Simulation summary

r2SCAN+D3(BJ) predicts that a sheet of Zr3S5Te (space group P31m) (1 layer) has a formation enthalpy of -1.7 eV/atom.
PBEsol predicts that rhombohedral AgAlSe2(10-10) surface (space group R-3m) (6.4 Å slab) has a surface energy γ of 0.2 J/m^2.
SOGGA11 gives Ca4Pt2Pd (space group R-3m) a density of electronic states g(E) within roughly 0.4 eV on either side of the Fermi level of 0.355 states/eV per atom.
AM05 predicts that trigonal In2PAs (space group P3m1) has a computed E_gap (HOMO-LUMO) of 0.098 eV.